formula	symmetry	system	functional	remark	result
MgPb	Pmma	+1.5% biaxial strain in the (001) plane	PBEsol	-	longest Mg bond length in the first coordination shell 3.806 Å; strain perpendicular to the (001) plane -1.172 %
NiAlF5	C2/m	+1.6% biaxial strain in the (001) plane	r2SCAN	-	largest atomic spin magnetic moment 1.803 Bohr magnetons
Ba3Sr	P63/mmc	-	r2SCAN	doubtful: it includes the strain energy of another functional's geometry	enthalpy of formation 0.1 eV/atom
B5 N8 Sc3	C2	-	PET-OMat-S (machine-learned potential)	-	bulk modulus 111 GPa
NiHg	Pm-3m	-	PBEsol	-	electronic DOS in a window of about ±0.2 eV centered on the Fermi energy 0.608 states/eV per atom; mean Fermi speed 5.534 10⁵ m/s
ordered GaP0.5Sb0.5	P-4m2	-	PBEsol	doubtful: the gap is so narrow that the bands may be crossed or inverted	theoretical minimum vertical band gap 0.095 eV
Bi1 Sn1	I-4m2	-	PET-OMat-S (machine-learned potential)	-	lowest optical phonon frequency at Γ (imaginary shown as negative) 30.98 cm⁻¹
F2 N2 Sn1 V1	Pm	-	PBEsol	-	largest atomic spin magnetic moment 0.693 Bohr magnetons
Mn2Ta2O7	Fd-3m	-0.8% biaxial strain in the (001) plane	SevenNet-l3i5 (machine-learned potential)	not the ground state	ΔE vs. the undeformed cell 1.538 meV per atom; average of the two in-plane principal stresses (tension taken as positive) -2.457 GPa
NiAs-type MoN	P63/mmc	+2.25% biaxial strain in the (0001) plane	PBEsol	-	strain perpendicular to the (0001) plane -1.278 %
Ga3 N2 P1	P3m1	-	PET-OMat-S (machine-learned potential)	-	volume per atom 14 Å^3/atom
Ti2S2SeTe	-	sheet, on the lattice of Zr2S2SeTe	HSE06	-	theoretical minimum vertical band gap 0.398 eV